Task: estimate the r2SCAN meta-GGA result for trigonal Cd2 S1 Te1 in P3m1, #156 (P3m1 order with 12% unlike pairs).
Answer: total energy with respect to the P3m1 configuration with 25% unlike-atom pairs -1.237 meV atom⁻¹

Task: estimate the vdW-DF-cx result for trigonal Al1 Ga1 N2 in P3m1, #156 (P3m1 order with 38% unlike pairs) (remark: doubtful: it includes the strain energy of another functional's geometry).
Answer: total energy with respect to the P3m1 configuration with 25% unlike-atom pairs 0.787 meV atom⁻¹

Q: What does PBE+D3 give for hexagonal C2 Si1 Sn1 in P63mc, #186 (P3m1 order with 50% unlike pairs) (remark: doubtful: it includes the strain energy of another functional's geometry)?
A: The total energy with respect to the P3m1 configuration with 25% unlike-atom pairs is -9.365 meV atom⁻¹.

Task: estimate the PET-MAD-S 1.6+D3(BJ) (machine-learned potential) result for HfSSe in P-3m1 (P-3m1 order with 12% unlike pairs).
Answer: total energy with respect to the P3m1 configuration with 25% unlike-atom pairs -0.348 meV atom⁻¹

Q: What does DFT (PBE) give for trigonal Ga1 In1 N2 in P3m1, #156 (P3m1 order with 50% unlike pairs) (remark: doubtful: it includes the strain energy of another functional's geometry)?
A: The total energy with respect to the P3m1 configuration with 25% unlike-atom pairs is 1.832 meV atom⁻¹.

Q: What does PET-OMAD-S (machine-learned potential) give for hexagonal C2 Si1 Ta1 in P63mc, #186 (P3m1 order with 50% unlike pairs)?
A: The total energy with respect to the P3m1 configuration with 25% unlike-atom pairs is 67.67 meV atom⁻¹.

Q: What does DFT-LDA give for trigonal Pt4 S3 Se5 in P3m1, #156 (P3m1 order with 12% unlike pairs) (remark: doubtful: it includes the strain energy of another functional's geometry)?
A: The total energy with respect to the P3m1 configuration with 25% unlike-atom pairs is 2.116 meV atom⁻¹.